DFT-r2SCAN gives Nb2Si (I4/mcm) an average energy of a set of vacancies of 2.78 eV. DFT-r2SCAN predicts that Fe5Pt (Cmmm) has an average energy of a set of vacancies of 1.68 eV. DFT-r2SCAN gives Pr2NiZn (P21/m) an average energy of a set of vacancies of 1.06 eV. DFT-r2SCAN predicts that V4Pd5 (I4/mmm) has an average energy of a set of vacancies of 1.70 eV. DFT-r2SCAN predicts that Zr2Co3Ni4 (Fmmm) has an average energy of a set of vacancies of 1.77 eV. DFT-r2SCAN predicts that Mn5Al (Cmmm) has an average energy of a set of vacancies of 1.68 eV. DFT-r2SCAN predicts that Pt4AlGe3 (Cm) has an average energy of a set of vacancies of 0.45 eV. DFT-r2SCAN predicts that Sc6FeCu5 (Immm) has an average energy of a set of vacancies of 1.24 eV. DFT-r2SCAN gives LaCuAl3 (I4mm) an average energy of a set of vacancies of 1.92 eV. DFT-r2SCAN predicts that Rh2AlGe2 (P-3m1) has an average energy of a set of vacancies of 1.25 eV. DFT-r2SCAN gives La2Zn17 (R-3m) an average energy of a set of vacancies of 1.03 eV. DFT-r2SCAN gives Fe6AlGe (P4/mmm) an average energy of a set of vacancies of 0.98 eV. DFT-PBEsol predicts that Sc5Pt2Sb (I4/mcm) has an average energy of a set of vacancies of 1.57 eV. DFT-r2SCAN gives ZrCo4Al (F-43m) an average energy of a set of vacancies of 1.48 eV. DFT-r2SCAN gives MnFeSi2 (P21) an average energy of a set of vacancies of 1.13 eV. DFT-r2SCAN gives Hf2Fe3Cu (P63/mmc) an average energy of a set of vacancies of 2.44 eV. DFT-r2SCAN predicts that Np2Ir3Ge (P63/mmc) has an average energy of a set of vacancies of 1.83 eV. DFT-r2SCAN gives Ti4GeN3 (P63/mmc) an average energy of a set of vacancies of 0.74 eV. DFT-r2SCAN gives CsCl-type TiRe an average energy of a set of vacancies of 2.09 eV. DFT (LDA) predicts that TaFeSi (Pnma) has an average energy of a set of vacancies of 2.54 eV. DFT-r2SCAN predicts that TaRh (Pmma) has an average energy of a set of vacancies of 2.06 eV. DFT-r2SCAN gives PdAu7 (Fm-3m) an average energy of a set of vacancies of 0.54 eV. DFT-r2SCAN gives PtAl5 (I4/mcm) an average energy of a set of vacancies of 0.77 eV. DFT-r2SCAN gives La3Zn3Si2 (Cmcm) an average energy of a set of vacancies of 1.61 eV. DFT-r2SCAN predicts that Lu2MgNi9 (R3m) has an average energy of a set of vacancies of 1.31 eV. DFT-r2SCAN gives Pu3Co (Cmcm) an average energy of a set of vacancies of 0.90 eV. DFT-PBEsol predicts that Ti6Cr7 (R-3m) has an average energy of a set of vacancies of 2.74 eV. DFT-r2SCAN predicts that BaPt2Sn2 (C2/m) has an average energy of a set of vacancies of 1.04 eV. DFT-r2SCAN predicts that Fe3Co3Si2 (R3m) has an average energy of a set of vacancies of 1.03 eV. DFT-r2SCAN gives YFe2 (P63/mmc) an average energy of a set of vacancies of 1.61 eV. DFT-r2SCAN predicts that Sm3Fe2Ge7 (Cmmm) has an average energy of a set of vacancies of 0.63 eV. DFT-r2SCAN gives Hf2MnAl3 (R-3m) an average energy of a set of vacancies of 2.22 eV.